Computed values

compound, case, functional, remark, result
SbEt3 adsorbed on α-cristobalite SiO2(101) with 4.9 single silanols per nm², "undissociated, 0.61 molecules/nm²", r²SCAN+rVV10, -, net Bader charge of the adsorbate 0.09 e; VL shift upon adsorption -0.29 eV
"SiH2(NHtBu)2 adsorbed on Mo(110), with half a layer of O in threefold hollows (2×1)", "undissociated, 0.55 molecules/nm²", r²SCAN+rVV10, "at best metastable, as a reacted form is lower in r2SCAN+rVV10", net Bader charge of the adsorbate 0.18 e; ΔΦ -0.95 eV
cyclic adsorbate cyclo[CH(O)CH2CH2CHCHCH] on a Ru(0001) slab, -, rev-vdW-DF2, -, net Bader charge of the adsorbate -0.75 e; change in work function due to adsorption of one adsorbate per 1.02 nm² -0.96 eV; highest unscaled harmonic adsorbate frequency ω_max 3010 cm^-1
CC(CF3)O/Rh(111), -, rev-vdW-DF2, -, net Bader charge of the adsorbate -0.76 e; change in work function due to adsorption of one adsorbate per 1.01 nm² 0.46 eV; highest unscaled harmonic adsorbate frequency ω_max 1248 cm^-1